HSE06 run on tetragonal PbTiO3, +1.6% [001] uniaxial strain, lateral dimensions fixed finished: computed Eg (direct) = 3.893 eV
AM05 run on In4PAs3 in Pmm2 finished: mean atomic volume = 28 Å³/atom
PBE run on Fe2CoNi in P4/mmm, (001) plane strained biaxially by -0.75% finished: net spin moment = 2.0 μB/atom
PBE run on RuAl2 in I4/mmm, -1.5% [100] uniaxial strain, lateral dimensions fixed finished: lowest q = 0 optical phonon frequency ν_opt (minus sign if imaginary) = 251.3 cm⁻¹
PBEsol run on SnSi2O6 in C222, +0.8% biaxial strain in the (001) plane finished: largest Sn–ligand distance in the first coordination shell = 1.929 Å, (001) out-of-plane strain = -1.084 %
AM05 run on ordered Hf0.5Ti0.5O2 in P-42_1m finished: mean atomic volume = 11 Å³/atom
PBEsol run on Ca2TiZrO6 in P4/mmm finished: ΔHf = -3.2 eV atom⁻¹
r2SCAN run on Au2Cu2InAg in I4mm finished: mean atomic volume = 17 Å³/atom
MACE-MPA-0+D3(BJ) (machine-learned potential) run on ordered HfS0.5Se1.5 in P3m1, (0001) plane strained biaxially by -1.5% finished: total energy per atom referenced to zero strain = 4.701 meV per atom, average in-plane stress (tensile positive) = -2.215 GPa
PET-MAD-S 1.6+D3(BJ) (machine-learned potential) run on Sn2PtSe6 in P-3m1, +1.2% uniaxial strain along [11-20] finished: total energy per atom referenced to zero strain = 1.103 meV per atom, uniaxial normal stress (compression negative) = 1.188 GPa
PBEsol run on Hf2N2O in Cm, +4.5% [010]/[100] shear strain finished: hole effective mass (harmonic mean over directions) = 1.141 m0, total energy per atom referenced to zero strain = 10.71 meV per atom, shearing stress (τ) = 6.532 GPa
PBEsol run on Cs4TiGeCl12 in R-3m (remark: doubtful) finished: CBM effective mass = 2.42 m0